Simulation summary

Cu adatom on Ru(0001)
functional: r2SCAN+rVV10
remark: the program warned about an electronic state
nearest Ru neighbor distance in the transition-state geometry of the most favorable hop: 2.43 Å
height above the topmost atom of the clean surface at the saddle point of the lowest-barrier hop: 1.97 Å
Bader charge at the transition state for the most favourable hop: 0.08 e
absolute value of the Hirshfeld-projected spin moment on the adatom, easiest-hop TS: 0.00 μB